Within r2SCAN+rVV10, NaInS2(10-14) on a CaO(100) substrate is found to have a work of separation of 0.50 J/m², a shortest distance across of 2.20 Å and an interface dipole of 1.28 eV.

CuZn(110) bonded to PtSi(210) was studied in r2SCAN+rVV10, where its work of separation equals 2.45 J/m², its work of adhesion (at most twice the metal's surface energy) equals 2.45 J/m², its contact angle equals 59 degrees and its spacing equals 1.58 Å.

Zn(0001) bonded to ScN(001) was studied in r2SCAN+rVV10 (remark: this method failed its lab check), where its work of separation equals 1.17 J/m², its work of adhesion (at most twice the metal's surface energy) equals 1.15 J/m² and its contact angle equals 0 degrees.

Within r2SCAN+rVV10, GeSb2Te4(0001) on a hexagonal MoS2(0001) substrate is found to have a work of separation of 0.28 J/m², a shortest distance across of 3.56 Å and an interface dipole of -0.15 eV.

Within r2SCAN+rVV10, PtSi(101) on a MgTe(11-20) substrate (remark: this method failed a lab check: work of separation) is found to have a work of separation of 1.34 J/m².

Within r2SCAN+rVV10, Ta2C(01-11) on a MgO(100) substrate (remark: this method failed a lab check: work of separation) is found to have a work of separation of 1.24 J/m².

P63/mmc WSe2(0001) on R-3m KLaS2(0001) was studied in r2SCAN+rVV10, where its work of separation equals 0.21 J/m², its shortest distance across equals 3.26 Å and its interface dipole equals 1.25 eV.

NiAl(110) bonded to tetragonal zirconia-structured ZrO2(101) was studied in r2SCAN+rVV10 (remark: this method failed a lab check: a work of adhesion's change between two substrates), where its work of separation equals 1.02 J/m², its work of adhesion (at most twice the metal's surface energy) equals 1.02 J/m² and its contact angle equals 119 degrees.

Within r2SCAN+rVV10, W(110) bonded to Nb2C(01−11) is found to have a work of separation of 4.87 J/m², a work of adhesion (at most twice the metal's surface energy) of 4.87 J/m², a contact angle of 76 degrees and a spacing of 1.84 Å.

Within r2SCAN+rVV10, Fd-3m CoAl2O4(110) on F-43m GaAs(110) is found to have a work of separation of 1.24 J/m², a shortest distance across of 1.92 Å and an interface dipole of -0.17 eV.

LuRh2(111) on a MoSi2(110) substrate was studied in r2SCAN+rVV10, where its work of separation equals 4.30 J/m², its shortest distance across equals 2.43 Å and its contact potential equals 1.07 eV.

TiC(100) on a RuTe2(100) substrate was studied in r2SCAN+rVV10 (remark: this method failed a lab check: work of separation), where its work of separation equals 0.66 J/m².